DFT results

amorphous InGaZnO4 of low density (4.75 g/cm³), O atom (bonded to 1 In, 1 Ga and 1 Zn; 3.91 Å from the defect) at interstitial H (charge +1; as a hydroxyl; nearest metals Zn at 2.4 Å, Ga at 2.5 Å, Zn at 2.7 Å, Zn at 3.3 Å and Zn at 3.3 Å) | HSE06 on r²SCAN geometries (remark: such values missed their lab check; a learned potential made the glass; includes a lasting rearrangement of the glass) | ¹⁷O quadrupole coupling C_Q (eQV_zz/h) 6.38 MHz
densified amorphous SiO2, one HF molecule, at one cell's bottleneck, in a ring of 10 Si and 10 O atoms, centred 1.78 Å from the nearest atom of the undisturbed glass, closest contact H to O 1.57 Å | r²SCAN+rVV10 (remark: not checked against measurements; the glass is a bond-switching model) | permeation barrier (highest point on the lowest-barrier path through the glass, relative to the free gas) 0.55 eV | activation energy for diffusion, from the most stable site to the top of the easiest path through the glass 1.03 eV | permeation-barrier zero-point correction ΔE_ZPE 0.09 eV
amorphous HfO2 with 6.7 OH/nm², reaction O-H* + HfCp(NMe2)3 → O-Hf(C5H5)(NMe2)2* + HNMe2 (HfCp(NMe2)3 = (cyclopentadienyl)tris(dimethylamido)hafnium) at a full inhibitor layer of butyltrihydroxysilane (bound by Si(nBu)(OH)3 + OH* → SiC4H11O3* + H2O; 4.2 per nm²), slab cell with a surface area of 1.19 nm² | HSE06-D3(BJ)//r²SCAN+rVV10 (remark: not checked against measurements; from a constrained structure, not a true saddle; one patch of a glass that a learned potential made; the reference layer relaxed to a lower form) | transition-state energy referenced to the reactants at infinite separation 6.41 eV | activation barrier from the adsorbed state 7.17 eV | ΔETS = ETS(with inhibitor) − ETS(without inhibitor), best site on each surface 8.16 eV
loss of one H atom from adsorbed CHCCHCC to the Al/Ni-terminated NiAl(110) surface, leaving CCCHCC* and H* | harmonic transition-state theory on rev-vdW-DF2 (remark: this method missed its lab check on barriers) | log10 k_fwd (s⁻¹) at 200 °C 3.9 | log10 k_fwd (s⁻¹) at 300 °C 5.5 | log10 k_fwd (s⁻¹) at 400 °C 6.7 | lg(k_rev/s⁻¹) at 300 °C, site-normalised, unit coverages 6.5
gas-phase Si(CF3)3 fragmentation yielding Si(CF3)2 and CF3 | r²SCAN-D4//ωB97X-D3(BJ) (remark: not checked against measurements) | energy required to break the bond at T = 0 K 2.46 eV
gaseous AsCl2(OEt), name: dichloro(ethoxy)arsine | CCSD(T)//ωB97X-D3(BJ) (remark: not checked against measurements; the ion is at best metastable) | adiabatic ionization potential 9.87 eV
bare W(100), one impact of a neutral 25 eV He atom, incident along the normal, on a line that passes 0.19 Å from W 1.5 Å below the top and 0.21 Å from W 4.7 Å below the top, slab at 0 K, depths below the host's highest atom, negative above it | r²SCAN molecular dynamics (remark: one trajectory, not a mean) | projectile kinetic energy Ek at time 0.4 fs 24.89 eV | projectile kinetic energy Ek at time 2.3 fs 24.64 eV | projectile kinetic energy Ek at time 4.1 fs 24.03 eV | projectile kinetic energy Ek at time 6.1 fs 22.76 eV | projectile kinetic energy Ek at time 8.1 fs 20.90 eV | projectile kinetic energy Ek at time 10.3 fs 9.60 eV
fluorinated α-Al2O3(0001), with 15.3 F per nm², reaction AlI2* + F* + HI(g) → AlI3* + HF(g) at a top Al atom (originally bonded to 3 O and 3 F), 1.37 nm² cell | RPBE//r²SCAN+rVV10 (remark: not checked against measurements) | reaction energy of ligand uptake 0.71 eV
AlMe3 adsorbed on bare Ge(100), with buckled dimers (p(2×2)), adsorbed without dissociation, 0.78/nm² | r²SCAN+rVV10 (remark: this method missed its lab check; at best metastable, as a reacted form is lower in r2SCAN+rVV10) | adsorption energy relative to ½ Al2Me6 -0.26 eV
Si2N2O in Cmc21, Al on Si's site next to a vacancy of O, charge 0, spin 1/2, about C1 symmetry, nucleus: O with 2 Si at 1.62 to 1.63 Å, 3.72 Å from the atom with the most spin, mean of 2 alike | r²SCAN on HSE06 geometries (remark: this charge is never the stable one) | ¹⁷O NQCC -5.16 MHz | N↑ − N↓ in the atom's Voronoi cell 0.003 electrons
RuCpEt(CO)2 adsorbed on bare RuO2(110), coverage 0.85 per nm², intact | r²SCAN+rVV10 (remark: the slab's magnetism is unchecked; the slab's magnetism is probably much exaggerated) | total Bader charge summed over the adsorbate atoms, net of nuclear charge 0.19 e | adsorption-induced work function change -1.38 eV | unsigned net spin moment of the adsorbate by Hirshfeld population analysis 0.00 Bohr magnetons
dissociative electron ionisation of an isolated SCl3 molecule into SCl2⁺, atomic chlorine and 2 outgoing electrons | PBE0-D3(BJ)//ωB97X-D3(BJ) (remark: not checked against measurements) | 0 K thermochemical threshold energy 10.26 eV
aqueous conversion of [Ga(C3H6NO3)(H2O)4]²⁺ (octahedral, singlet, ligand bound by 1 amine N and 1 carboxyl O, protonated at alcohol O) to [Ga(C3H7NO3)(OH)(H2O)4]²⁺ (octahedral, singlet, ligand bound by 1 carboxyl O, protonated at alcohol O and amine N), balanced by liquid water; ligand, in any protonation state: L-serinate | LC-ωPBE-D3(BJ)/SMD//B3LYP-D4 with no outer waters (remark: not checked against measurements) | standard Gibbs energy difference (products − reactants) at 25 °C 20.3 kJ/mol
4H-silicon carbide, point defect Ti_i, 4H polytype, charge 0, spin 1, about Cs symmetry, nucleus: Si with 4 C at 1.79 to 1.99 Å and 1 Ti at 2.22 Å, 2.22 Å from the atom with the most spin, mean of 2 alike | PBEsol on HSE06 geometries (remark: the ground state is unsure) | N↑ − N↓ in the atom's Voronoi cell 0.058 electrons
interstitial O in amorphous In-Ga-Zn oxide (In:Ga:Zn = 1:1:2), at a site where it rests at charge 0 as a peroxide ion, with O bonded to Ga at 1.90 Å, In at 2.47 Å, and O bonded to Ga at 1.89 Å, Zn at 2.03 Å | DD-PBE0 (remark: a learned potential made the glass; not checked against measurements, and a related check on crystals missed; a single hole may be bound too weakly; one site in one model; includes a lasting rearrangement of the glass; a lower form of another sort isn't counted) | correlation energy U including structural relaxation -1.85 eV
the gas-phase dissociation TaCl → Ta + Cl | B2GP-PLYP-D3(BJ)//ωB97X-D3(BJ) (remark: not checked against measurements; a ground state's spin is unsure; spin-contaminated; an atom's spin-orbit lowering may be too small) | energy required to break the bond at T = 0 K 4.26 eV
decomposition of surface-bound CH3O to surface-bound CH3 and oxygen adatom on Mo(111) | RPBE//rev-vdW-DF2 (remark: not checked against measurements) | ΔE_rxn (species adsorbed separately) -0.76 eV
H-passivated Si(111), one H per top Si, reaction Si-H* + MoO2Cl2 → Si-MoO2Cl* + HCl (ligand exchange on a hydrogen-ended surface), lateral cell area of 1.15 nm² | transition-state theory on r²SCAN+rVV10 (remark: not checked against measurements) | base-10 logarithm of the rate constant (s⁻¹) at 300 °C, with the adsorbed state as the initial state 0.3 | base-10 logarithm of the rate constant (s⁻¹) at 400 °C, with the adsorbed state as the initial state 2.2
wet-etch step in which HF in water breaks the Si–Si bond of the SiH3-SiH3 model of silicon, with 3 extra explicit water molecules and 1 M etchant, via an associative route | LC-ωPBE-D3(BJ)/SMD//B3LYP-D4 (remark: this method missed its lab check) | Gibbs free energy barrier at 25 °C (largest rise from the reactants or any preceding minimum) 120.4 kJ/mol | log10 of the Eyring rate constant per bond (s⁻¹) at 25 °C and 1 M etchant -8.3
cubic niobium metal (Nb) in Im-3m, no. 229, migration of the H interstitial, at the highest-energy saddle point for 3D diffusion, H coordinated by 5 Nb | DFT (r2SCAN) | vibrational quantum of H for the lower of two modes orthogonal to the reaction coordinate (rigid host) 156 meV | higher H vibrational frequency ħω normal to the jump path in a rigid host lattice 226 meV
dissociative electron ionisation of an isolated IrO2I molecule into IrO2⁺, atomic iodine and 2 outgoing electrons | CCSD(T)//ωB97X-D3(BJ) (remark: not checked against measurements; some of this molecule's thresholds have a large triples correction; includes a large, rough spin-orbit shift) | 0 K thermochemical threshold energy 12.90 eV
amorphous In-Ga mixed oxide with a molar In-to-Ga ratio of 1:5, O atom (bonded to 4 Ga; 2.69 Å from the defect) at interstitial H (charge +1; as a hydroxyl; nearest metals In at 2.4 Å, Ga at 2.5 Å, In at 2.6 Å, Ga at 3.0 Å and Ga at 3.4 Å) | LAK on r²SCAN geometries (remark: such values missed their lab check; a learned potential made the glass) | ¹⁷O quadrupole coupling C_Q (eQV_zz/h) -3.15 MHz
aqueous cleavage of the Si-N bond of SiF3-NHSiH3 (a cluster model of silicon nitride) by acetic acid, with 3 extra explicit water molecules and 1 M etchant, via an associative route | ωB97M-V/SMD//B3LYP-D4 (remark: this method missed its lab check) | electronic energy of the fourth transition state relative to the separated reactants (Si-O forms) -64.9 kJ/mol | E(adduct INT4) − E(separated reactants) -83.9 kJ/mol | electronic energy of TS5 (Si–N bond cleavage) relative to the separated reactants -38.7 kJ/mol | electronic energy change from the isolated reactants to the product complex -97.0 kJ/mol
the aqueous cleavage of the Ga-Sb bond of GaCl2(H2O)-SbH2 (a cluster model of GaSb) by HF, 3 further explicit waters, etchant at 1 mol/L, a path on which the metal first binds the new group | PBE0-D3(BJ)/SMD//B3LYP-D4 (remark: this method missed its lab check; the metal has fewer neighbors than in many solids, so may react far more easily than its film; the metal may hold too few waters; ωB97M-V's barriers on metals are below measured ones) | Gibbs free energy barrier at 25 °C (largest rise from the reactants or any preceding minimum) 71.9 kJ/mol | log10 of the Eyring rate constant per bond (s⁻¹) at 25 °C and 1 M etchant 0.2